DFT results

According to PET-OMat-S (machine-learned potential), intermetallic Cu3NiZn4 (I4/mmm, No. 139) (remark: doubtful: the cell and its end members may not have kept one structure) has an energy of mixing from CuZn and NiZn in the P4/mmm structure of -0.546 meV/atom.

According to PET-OMat-S (machine-learned potential), intermetallic CuNiZn2 (P4/mmm, No. 123) has an energy of mixing from CuZn and NiZn in the P4/mmm structure of -4.318 meV/atom.